Computed values

- C on Si's site with added F near the interface of nitrided SiO2 on the polar faces of 4H-SiC, 0.7 Å into the 4H-SiC from interface 1, the Si face, (0001), of 4H-SiC against nitrided SiO2: r²SCAN (remark: one site in one model; one charge is only metastable; the same calculation in HSE06 missed its lab check) +3/+1 trap level above the valence band edge of 4H-SiC -0.76 eV, +2/+1 trap level above the valence band edge of 4H-SiC -2.50 eV